When BeGeAsP (space group Cc) is calculated with a search for surface states (r2SCAN) (remark: may differ on a face or cut of like energy), the calculated intrusion of empty surface bands into the bulk gap is 0.42 eV, the calculated energy by which filled surface states extend into the bandgap is 0.00 eV and the calculated portion of the bandgap spanned by surface states is 0.42 eV. When ordered GaAs0.25P0.75 (space group P-43m) is calculated with a search for surface states (r2SCAN), the calculated intrusion of empty surface bands into the bulk gap is 0.33 eV, the calculated energy by which filled surface states extend into the bandgap is 0.00 eV and the calculated portion of the bandgap spanned by surface states is 0.33 eV. When ordered Cd0.5Zn0.5Te (space group P-4m2) is calculated with a search for surface states (r2SCAN+rVV10) (remark: may differ on a face or cut of like energy), the calculated intrusion of empty surface bands into the bulk gap is 0.00 eV, the calculated energy by which filled surface states extend into the bandgap is 0.01 eV and the calculated portion of the bandgap spanned by surface states is 0.01 eV. We ran a search for surface states (r2SCAN) on hexagonal GaP (remark: may differ on a face or cut of like energy) and found that its calculated intrusion of empty surface bands into the bulk gap is 0.13 eV, its calculated energy by which filled surface states extend into the bandgap is 0.00 eV and its calculated portion of the bandgap spanned by surface states is 0.13 eV. When GaCd2CuTe4 (space group I-42m) is calculated with a search for surface states (r2SCAN) (remark: may differ on a face or cut of like energy), the calculated intrusion of empty surface bands into the bulk gap is 0.00 eV, the calculated energy by which filled surface states extend into the bandgap is 0.00 eV and the calculated portion of the bandgap spanned by surface states is 0.00 eV. We ran a search for surface states (r2SCAN) on OsSbTe (space group P2_1/c) (remark: may differ on a face or cut of like energy) and found that its calculated intrusion of empty surface bands into the bulk gap is 0.43 eV, its calculated energy by which filled surface states extend into the bandgap is 0.30 eV and its calculated portion of the bandgap spanned by surface states is 0.73 eV. When BiCu3Te3 (space group R-3) is calculated with a search for surface states (r2SCAN+rVV10) (remark: a narrow gap among heavy atoms, without spin-orbit coupling), the calculated intrusion of empty surface bands into the bulk gap is 0.00 eV, the calculated energy by which filled surface states extend into the bandgap is 0.13 eV and the calculated portion of the bandgap spanned by surface states is 0.13 eV. We ran a search for surface states (r2SCAN) on SnCdTl2Te4 (space group I-42m) (remark: may differ on a face or cut of like energy; a narrow gap among heavy atoms, without spin-orbit coupling) and found that its calculated intrusion of empty surface bands into the bulk gap is 0.00 eV, its calculated energy by which filled surface states extend into the bandgap is 0.00 eV and its calculated portion of the bandgap spanned by surface states is 0.00 eV. We ran a search for surface states (r2SCAN) on YSrSi4N7 (space group P6_3mc) and found that its calculated intrusion of empty surface bands into the bulk gap is 0.29 eV, its calculated energy by which filled surface states extend into the bandgap is 0.29 eV and its calculated portion of the bandgap spanned by surface states is 0.58 eV. When Mg6TiO8 (space group Fm-3m) is calculated with a search for surface states (r2SCAN), the calculated intrusion of empty surface bands into the bulk gap is 0.04 eV, the calculated energy by which filled surface states extend into the bandgap is 0.41 eV and the calculated portion of the bandgap spanned by surface states is 0.45 eV. When AlAsO3 (space group R-3) is calculated with a search for surface states (r2SCAN), the calculated intrusion of empty surface bands into the bulk gap is 0.00 eV, the calculated energy by which filled surface states extend into the bandgap is 0.00 eV and the calculated portion of the bandgap spanned by surface states is 0.00 eV. We ran a search for surface states (r2SCAN) on BeGeN2 (space group Pna2_1) (remark: may differ on a face or cut of like energy) and found that its calculated intrusion of empty surface bands into the bulk gap is 1.02 eV, its calculated energy by which filled surface states extend into the bandgap is 0.15 eV and its calculated portion of the bandgap spanned by surface states is 1.17 eV.